{"formula": "orthorhombic InP4N7", "sg": "Pmn21", "xc": "r2SCAN", "electric field gradient V_zz at In [×10²¹ V/m²]": -2.82, "EFG asymmetry parameter η at the In site": 0.83, "magnitude of e²qQ/h at the In site [MHz]": 52.6, "highest pure quadrupole resonance frequency of indium [MHz]": 8.25}
{"formula": "orthorhombic CrAlSi", "sg": "Fdd2", "xc": "r2SCAN", "reflectivity for light of wavelength 450 nm [%]": 42, "reflectivity for light of wavelength 550 nm [%]": 42, "reflectivity for light of wavelength 633 nm [%]": 45, "reflectivity for light of wavelength 650 nm [%]": 45}